YScAgCu [P4mm], (110) surface, 11.9 Å film
functional: PET-OMat-S (machine-learned potential)
surface energy: 0.94 J m-2

monoclinic Ta4W3Mo4 [C2/m, #12]
functional: HSE12s
electronic density of states near the Fermi level (within about 0.4 eV): 0.463 states/eV per atom

hexagonal Hf3Nb3CoSb2 [P-62m, #189]
functional: r2SCAN meta-GGA
second-order elastic constant C33: 248.0 GPa
second-order elastic constant C44: 83.13 GPa
Poisson's ratio (Hill): 0.286
polycrystalline P-wave velocity: 4.908 km s⁻¹
polycrystalline transverse sound velocity: 2.689 km s⁻¹
Debye temperature (elastic): 333.5 K

triclinic CsSnTe2S [P-1, #2], Sb_S, 1 in 6
functional: PBEsol+D3
remark: doubtful: it includes the strain energy of another functional's geometry
substitution energy E_sub: 2.01 eV

trigonal SnGeTe3 [P-31m, #162], two-dimensional (2D) nanosheet, 2 layers
functional: HISS
calculated E_g: 0.00 eV

monoclinic HfZrTi2S8 [C2/m, #12]
functional: MACE-MPA-0+D3(BJ) (machine-learned potential)
lowest optical phonon frequency at Γ (imaginary shown as negative): 50.32 1/cm

tetragonal TiAl3N4(100) surface [I4/mmm, #139], 10.3 Å film
functional: TM
remark: doubtful: it includes the strain energy of another functional's geometry
surface energy: 1.66 J m-2

monoclinic AlGaSe3 [Cc, #9]
functional: HSE06 hybrid DFT
energy of mixing ΔE_mix (reference states: Ga2Se3 and Al2Se3, both in space group I41md): 1.755 meV/atom

cubic SnCoGe(110) surface [F-43m, #216], 10.4 Å film
functional: DFT (PBEsol)
surface energy: 1.12 J m-2

cubic Nb15In [Pm-3m, #221], In_Nb[0] (site 3 of 4), 32-atom cell
functional: HSE06 hybrid DFT
electronic density of states near the Fermi level (within about 0.4 eV): 0.857 states/eV per atom

tetragonal Ti2TaSi2 [P4/mbm, #127]
functional: PET-MAD-S 1.6 (machine-learned potential)
G_Hill: 104.8 GPa
aggregate Young's modulus Y (VRH): 253.4 GPa
second-order elastic constant C11: 328.7 GPa
second-order elastic constant C12: 81.61 GPa
second-order elastic constant C13: 79.02 GPa
second-order elastic constant C33: 203.5 GPa

monoclinic LiCu2TaSeS3 [Cm, #8]
functional: DFT (PBEsol)
polycrystalline transverse sound velocity: 1.779 km s⁻¹
Debye temperature (elastic): 208.2 K

tetragonal KNaMg2Bi2 [P4mm, #99], V_Mg[0], 24-atom cell
functional: AM05
remark: doubtful
net spin magnetisation per cell: 0.229 μ_B
maximum local spin moment: 0.045 μ_B

triclinic CuPbF6 [P-1, #2], V_Pb[0], 32-atom cell
functional: r2SCAN0
calculated highest occupied to lowest unoccupied eigenvalue gap: 2.708 eV

tetragonal Pt3NiAl4 [P4/mmm, #123], V_Pt[0] (8-fold site), 32-atom cell, from the pure elements
functional: r2SCAN+rVV10
energy of formation: 1.39 eV

monoclinic Cs2K2OsO4 [C2/m, #12], Sb_Os, 1 in 4
functional: r2SCAN meta-GGA
net spin magnetisation per cell: 7 μ_B
maximum local spin moment: 0.959 μ_B

tetragonal Ta5Mo3(110) surface [P4/mmm, #123], 11.4 Å film
functional: r2SCAN meta-GGA
work function: 4.70 eV

Cd2Hg3STe4 [Cm], (010) surface, 9.0 Å film
functional: r2SCAN+D4
E_vac − E_CBM: 4.12 eV

rhombohedral Mg4Ta3MnN8 [R-3m, #166], V_Mg[0] (site 2 of 2), 32-atom cell
functional: DFT (PBEsol)
electronic density of states near the Fermi level (within about 0.4 eV): 0.294 states/eV per atom
DOS spin polarization near E_F: -38.20 %
net spin magnetisation per cell: 3.194 μ_B
maximum local spin moment: 1.647 μ_B

tetragonal lead titanate, Re_Pb, 1 in 8
functional: optB88-vdW
net spin magnetisation per cell: 2.999 μ_B
maximum local spin moment: 2.029 μ_B

monoclinic TiSbP3 [Pm, #6]
functional: r2SCAN meta-GGA
volume: 18.9 Å³ per atom

tetragonal Ca3Pt4Ga4 [I-42m, #121]
functional: DFT-LDA
electronic density of states near the Fermi level (within about 0.4 eV): 0.340 states/eV per atom

tetragonal In5P4As [I-4, #82]
functional: r2SCAN meta-GGA
a-axis length: 9.399 Å
lattice constant c: 5.945 Å

BaAgTeF [P4/nmm], Mn substituting for Ag, 1 in 8
functional: r2SCAN meta-GGA
substitution energy E_sub: 0.80 eV